First-principles data

face-centered cubic gold (1 1 0), 11.4 Å film by r2SCAN → E_surf 1.1 J/m²; vs experimental value: Au (fcc, Fm-3m): mean surface energy = 1.4 J/m²
orthorhombic TiCoSi (1 0 0) in Pnma, #62, 12.2 Å film by r2SCAN (remark: doubtful: it includes the strain energy of another functional's geometry) → E_surf 2.8 J/m²
Hf3C2N in Immm, (001) surface, 14.5 Å film by SevenNet-0 (machine-learned potential) → E_surf 3.2 J/m²
rhombohedral MgS2 (11-20) in R-3m, #166, 21.9 Å film by PBEsol (remark: doubtful: it includes the strain energy of another functional's geometry) → E_surf 0.7 J/m²
SnSiO4 in P-421m, (100) surface, 9.1 Å film by PET-OMAD-S (machine-learned potential) → E_surf 1.1 J/m²
monoclinic Ge3STe2 (0 1 0) in Cm, #8, 6.1 Å film by SevenNet-l3i5 (machine-learned potential) → E_surf 0.3 J/m²
PtSeTe in P3m1, (11-20) surface, 9.8 Å film by PET-OMat-S (machine-learned potential) → E_surf 0.8 J/m²
rhombohedral bismuth ferrite (11-20) in R3c, #161, 10.9 Å film by PET-OMat-S (machine-learned potential) (remark: not the ground state) → E_surf 0.9 J/m²
TiSi in Cmmm, (010) surface, 4.1 Å film by PET-OMat-S (machine-learned potential) → E_surf 1.0 J/m²
B82-Zr2Al in P63/mmc, (11-20) surface, 9.7 Å film by PBEsol → E_surf 1.8 J/m²
CdHg4ZnSe6 in Cm, (010) surface, 12.8 Å film by MACE-MPA-0 (machine-learned potential) → E_surf 0.1 J/m²
bcc niobium (1 1 1), 5.6 Å film by PET-OMat-S (machine-learned potential) → E_surf 2.3 J/m²; vs experimental value: Nb (Im-3m): mean surface energy = 2.21 J/m² (at melting point, in vacuum, zero creep)
ilmenite lithium niobate (10-11), 8.7 Å film by vdW-DF2 (remark: doubtful: it includes the strain energy of another functional's geometry) → E_surf 0.9 J/m²
trigonal GaAlNAs (11-20) in P3m1, #156, 9.0 Å film by r2SCAN → E_surf 0.1 J/m²
orthorhombic TiNbGe4 (1 1 0) in F222, #22, 4.3 Å film by PET-OMAD-S (machine-learned potential) → E_surf 1.5 J/m²
rutile TiO2 in P42/mnm, (110) surface, 16.2 Å film by r2SCAN+rVV10 → E_surf 1.0 J/m²; vs experimental value: TiO2 (rutile, P42/mnm): mean surface energy = 2.2 J/m² (surface enthalpy)
tetragonal indium (0 0 1) in I4/mmm, #139, 15.7 Å film by PBEsol → E_surf 0.5 J/m²; vs experimental value: In (I4/mmm): mean surface energy = 0.674 J/m² (high temperature, near melting point)
Sc2GeHfO7 in Cm, (010) surface, 4.4 Å film by r2SCAN → E_surf 1.4 J/m²
trigonal InAl2P2As (11-20) in P3m1, #156, 4.0 Å film by PBE (remark: doubtful: it includes the strain energy of another functional's geometry) → E_surf 0.5 J/m²
rhombohedral B2NP (11-20) in R3m, #160, 7.3 Å film by PBE → E_surf 0.5 J/m²
cubic NbMn2Al (1 1 0) in Fm-3m, #225, 4.2 Å film by PET-OMat-S (machine-learned potential) → E_surf 2.0 J/m²
monoclinic Ni3Ga4 (0 0 1) in C2/m, #12, 4.6 Å film by r2SCAN+rVV10 → E_surf 1.5 J/m²
ferroelectric orthorhombic hafnium oxide (1 0 0), 10.4 Å film by revPBE (remark: doubtful: it includes the strain energy of another functional's geometry) → E_surf 1.3 J/m²
hexagonal HfMoN2 (11-20) in P-6m2, #187, 5.5 Å film by PET-OMAD-S (machine-learned potential) → E_surf 1.3 J/m²
IrCoGeSi in P21, (100) surface, 18.4 Å film by r2SCAN → E_surf 1.6 J/m²
trigonal MgCdS2 (11-20) in P3m1, #156, 4.1 Å film by revPBE+D3 (remark: doubtful: it includes the strain energy of another functional's geometry) → E_surf 0.6 J/m²
Sc2InN3 in P-3m1, (10-10) surface, 5.6 Å film by r2SCAN (remark: doubtful: it includes the strain energy of another functional's geometry) → E_surf 3.1 J/m²
monoclinic Bi2Sb2S3Te3 (0 1 0) in Cm, #8, 6.2 Å film by PBEsol (remark: doubtful: the cell's symmetry or starting geometry may have kept it from a lower structure) → E_surf 0.4 J/m²
rhombohedral Mg2AsCl (11-20) in R3m, #160, 6.5 Å film by SevenNet-l3i5 (machine-learned potential) → E_surf 0.3 J/m²
hexagonal TiNb2MoN4 (11-20) in P-6m2, #187, 4.4 Å film by PBE → E_surf 2.4 J/m²
monoclinic RbAgHfTe3 (0 1 0) in P21/m, #11, 6.3 Å film by PBEsol → E_surf 0.5 J/m²
chalcopyrite MgSiN2 in I-42d, (110) surface, 9.8 Å film by MACE-MPA-0 (machine-learned potential) → E_surf 2.3 J/m²